DFT results

We ran r2SCAN on the 18 non-hydroxyl O atoms (those within 4 Å of the defect) at an O vacancy holding two H (charge +2; as one H on metal and a hydroxyl; the missing O was bonded to 1 Ga and 3 Zn; nearest metals Zn at 1.9 Å, Zn at 2.0 Å, Zn at 2.3 Å, Ga at 3.1 Å and Zn at 3.4 Å) in amorphous In-Ga-Zn oxide (In:Ga:Zn = 2:1:3) (remark: not checked against measurements; a learned potential made the glass; without the cell's charged background, about 0.2 eV higher per unit of positive charge) and found that its average O 1s XPS binding-energy shift (initial-state approximation, referenced to the same atoms without the defect) is 0.17 eV.
When the 10 non-hydroxyl O atoms (those within 4 Å of the defect) at interstitial H (charge -1; as a hydroxyl; nearest metals Zn at 2.3 Å, Zn at 2.5 Å, Zn at 2.5 Å, Zn at 2.6 Å and Zn at 2.9 Å) in amorphous oxide with a metal composition of In:Ga:Zn = 1:1:4 is calculated with r2SCAN (remark: not checked against measurements; a learned potential made the glass; metals trap two of the electrons, and in HSE06 such forms are almost never as stable as charge +1; includes a lasting rearrangement of the glass; without the cell's charged background, about 0.2 eV higher per unit of positive charge), the average O 1s XPS binding-energy shift (initial-state approximation, referenced to the same atoms without the defect) is -0.15 eV.
When the 18 O atoms (those within 4 Å of the defect) at an O vacancy holding two H (charge 0; as two H on metals; the missing O was bonded to 3 Ga; nearest metals Ga at 1.9 Å, Ga at 2.3 Å, Ga at 2.7 Å, Ga at 3.0 Å and Ga at 3.3 Å) in amorphous InGaO_x (In/Ga = 1/2) is calculated with r2SCAN (remark: not checked against measurements; a learned potential made the glass; includes a lasting rearrangement of the glass), the average O 1s XPS binding-energy shift (initial-state approximation, referenced to the same atoms without the defect) is -0.13 eV.
When the 24 non-hydroxyl O atoms (those within 4 Å of the defect) at an O vacancy holding two H (charge +2; as one H on metal and a hydroxyl; the missing O was bonded to 1 In and 2 Ga; nearest metals Ga at 1.8 Å, Ga at 2.0 Å, In at 2.6 Å, In at 3.3 Å and In at 3.3 Å) in amorphous In-Ga oxide (In:Ga = 2:1) is calculated with r2SCAN (remark: not checked against measurements; a learned potential made the glass; includes a lasting rearrangement of the glass; without the cell's charged background, about 0.2 eV higher per unit of positive charge), the average O 1s XPS binding-energy shift (initial-state approximation, referenced to the same atoms without the defect) is 0.16 eV.